Calculated properties

| Compound | Symmetry | System | Functional | Remark | Result |
|---|---|---|---|---|---|
| C₂₂H₁₄N₂ | P2₁/c | at 6 GPa | PET-MAD-S 1.6+D3(BJ) (machine-learned potential) | - | softest optical mode frequency at q = 0 (negative if unstable) 62.76 cm^-1 |
| Al₅As₃P₄Sb₂ | R3m | - | PET-MAD-S 1.6 (machine-learned potential) | - | softest optical mode frequency at q = 0 (negative if unstable) -31.23 cm^-1 |
| C₆H₁₆ClIN₂Zn | C2/c | - | SevenNet-l3i5+D3(BJ) (machine-learned potential) | - | softest optical mode frequency at q = 0 (negative if unstable) 18.83 cm^-1 |
| intermetallic Pt₄NiCd | P4/mmm | - | DFT (LDA) | - | softest optical mode frequency at q = 0 (negative if unstable) 58.12 cm^-1 |
| trigonal Se | P3₁21 | [112̄0] axis strained uniaxially by +3% | r2SCAN+D3(BJ) | - | softest optical mode frequency at q = 0 (negative if unstable) 104.8 cm^-1 |
| calcium cadmium phosphide (CaCd₂P₂) | P3̄m1 | (0001)-plane biaxial strain: +2%, cell clamped out of plane | DFT-PBEsol | - | softest optical mode frequency at q = 0 (negative if unstable) 71.61 cm^-1 |
| Al₃As₂P | I4̄m2 | - | DFT (LDA) | - | softest optical mode frequency at q = 0 (negative if unstable) 92.37 cm^-1 |
| zirconium niobium carbide (Zr₄NbC₄) | I4/m | - | DFT-HSE06 | - | softest optical mode frequency at q = 0 (negative if unstable) 184.7 cm^-1 |
| zinc indium gallium germanide (Zn₂In₂GaGe) | P1 | - | PET-MAD-S 1.6 (machine-learned potential) | doubtful | softest optical mode frequency at q = 0 (negative if unstable) 46.30 cm^-1 |
| Ti3Cr2 | I4/mmm | - | SevenNet-l3i5 (machine-learned potential) | - | softest optical mode frequency at q = 0 (negative if unstable) 61.84 cm^-1 |
| lanthanum iron nitride (La₃Fe₂N₆) | I4/mmm | - | PET-OMat-S (machine-learned potential) | - | softest optical mode frequency at q = 0 (negative if unstable) 82.20 cm^-1 |
| zirconium indium telluride (Zr₂InTe₄) | P2/m | - | MACE-MPA-0 (machine-learned potential) | - | softest optical mode frequency at q = 0 (negative if unstable) 32.07 cm^-1 |
| BaO₈Se₂Tl₂ | R3̄m | - | DFT-PBEsol | - | softest optical mode frequency at q = 0 (negative if unstable) -38.78 cm^-1; relative permittivity εr (electronic contribution, averaged over directions) 3.838; n_avg (long-wavelength limit, mean over directions) 1.959; extraordinary minus ordinary refractive index 0.024 |
| magnesium manganese selenide (MgMnSe₂) | P4̄m2 | - | PET-OMat-S (machine-learned potential) | - | softest optical mode frequency at q = 0 (negative if unstable) 67.35 cm^-1 |
| gold aluminum titanium selenide (AuAlTiSe₄) | I4̄ | - | SevenNet-l3i5+D3(BJ) (machine-learned potential) | - | softest optical mode frequency at q = 0 (negative if unstable) 20.71 cm^-1 |
| BaPbHgO2I2 | Cm | - | MACE-MPA-0+D3(BJ) (machine-learned potential) | - | softest optical mode frequency at q = 0 (negative if unstable) 42.00 cm^-1 |
| CN₂Zn | P6₃/mmc | - | DFT-HSE06 | - | softest optical mode frequency at q = 0 (negative if unstable) 40.70 cm^-1 |
| GeSb₃ | R3̄m | - | PET-MAD-S 1.6 (machine-learned potential) | - | softest optical mode frequency at q = 0 (negative if unstable) 44.17 cm^-1 |
| intermetallic Ta₇Fe | Im3̄m | - | EAM (force field) | - | softest optical mode frequency at q = 0 (negative if unstable) 38.18 cm^-1 |
| manganese iron phosphide (MnFe₃P₄) | Pmm2 | - | DFT-PBEsol | - | softest optical mode frequency at q = 0 (negative if unstable) -169.3 cm^-1 |
| intermetallic Ta₂Co₉Ni | P4/mmm | - | EAM (force field) | - | softest optical mode frequency at q = 0 (negative if unstable) 85.75 cm^-1 |
| O₂Sc₄Se | R3̄m | - | SevenNet-0 (machine-learned potential) | doubtful: it relaxed to a cell whose proportions differ from the given one's by over 8% | softest optical mode frequency at q = 0 (negative if unstable) 83.40 cm^-1 |
| filled skutterudite CaRu₄Sb₁₂ | - | - | DFT-PBEsol | - | softest optical mode frequency at q = 0 (negative if unstable) 26.96 cm^-1 |
| intermetallic PuCo₂ | Fd3̄m | - | MACE-MPA-0 (machine-learned potential) | - | softest optical mode frequency at q = 0 (negative if unstable) 88.60 cm^-1 |